{"compound": "monoclinic GeNiPt3Si3", "space_group": "Pm", "system": "biaxially strained by +1.6% in the (001) plane, cell otherwise fixed", "method": "DFT (PBE)", "density of states within about 0.2 eV of the Fermi level [states/eV per atom]": 0.296, "energy relative to the unstrained cell [meV/atom]": 8.043, "mean in-plane stress, positive in tension [GPa]": 5.271}
{"compound": "monoclinic C2NbSi", "space_group": "Cm", "method": "DFT-LDA", "volume [Å³ per atom]": 11.1}
{"compound": "tetragonal FeMnTa2", "space_group": "P4/mmm", "method": "MACE-MPA-0 (machine-learned potential)", "volume [Å³ per atom]": 14.3}
{"compound": "monoclinic ordered CaW0.5Mo0.5O4", "space_group": "C2", "method": "DFT (PBE)", "computed band gap [eV]": 3.24}
{"compound": "Pt2Cu3", "space_group": "I4/mmm", "method": "EAM (force field)", "elastic constant C44 [GPa]": 82.76}
{"compound": "orthorhombic NbPt2Si3", "space_group": "Pmc21", "method": "DFT (PBE)", "remark": "doubtful: it includes the strain energy of another functional's geometry", "formation energy [eV per atom]": -0.63}
{"compound": "hexagonal ordered Hf0.5Zr0.5Ni3", "space_group": "P-6m2", "system": "biaxially strained by -1.5% in the (10-10) plane, cell otherwise fixed", "method": "DFT (PBEsol)", "density of states within about 0.2 eV of the Fermi level [states/eV per atom]": 0.247, "energy relative to the unstrained cell [meV/atom]": 8.807, "mean in-plane stress, positive in tension [GPa]": -7.548}
{"compound": "Pb2TiVO6", "space_group": "P4/mmm", "method": "DFT-LDA", "remark": "doubtful: it includes the strain energy of another functional's geometry", "formation energy [eV per atom]": -2.60}